Simulation summary

We ran r2SCAN meta-GGA on Al2ZnNiBa (I4mm) and found that its near-Fermi-level density of states (DOS, window half-width ≈ 0.2 eV) is 0.684 states/eV per atom, its Voigt–Reuss–Hill shear modulus is 23.50 GPa, its E_VRH is 59.34 GPa, its C11 is 86.36 GPa, its C12 is 24.64 GPa and its C13 is 29.86 GPa.
We ran rev-vdW-DF2 on Zn2AsN3 (Cmc21) and found that its harmonic average of the effective mass of holes over crystal directions is 0.898 m0.
We ran r2SCAN+D3(BJ)-ATM on BeZn2O3 (Imm2) and found that its V/N is 10 Å³/atom.
We ran r2SCAN meta-GGA on Rh3BaGe2 (P6/mmm) and found that its formation energy from the elements is -0.7 eV/atom.
We ran HSE06 hybrid DFT on Zr3Pd4As4 (I-42m) and found that its formation energy from the elements is -0.9 eV/atom.
We ran rVV10 on CB4Cl6O (R3m) (at 4.5 GPa) and found that its lowest ω_opt(Γ) (< 0 if imaginary) is 40.94 cm^-1.
We ran DFT (PBEsol) on Mg2AgInTe4 (I-42m) (remark: without LO-TO splitting) and found that its highest Γ-point phonon frequency is 254 cm^-1.
When In7PAs6 (R3m) (under uniaxial strain of +1% in the [11-20] direction) is calculated with r2SCAN meta-GGA, the E_strained − E_unstrained is 0.688 meV per atom and the uniaxial tensile stress (negative in compression) is 0.780 GPa.
When EuLaPo2 (P4/mmm) is calculated with DFT (PBEsol) (remark: doubtful), the V/N is 35 Å³/atom.
When Ga2W (Cmcm) is calculated with HSE12s, the lowest ω_opt(Γ) (< 0 if imaginary) is 104.7 cm^-1.
When AlGaBP3 (Imm2) (cell parameters taken from GaAlBAs3) is calculated with DFT (PBEsol), the lowest ω_opt(Γ) (< 0 if imaginary) is 113.2 cm^-1.
When LaInSb2Te6 (Imm2) is calculated with r2SCAN meta-GGA, the V/N is 34 Å³/atom.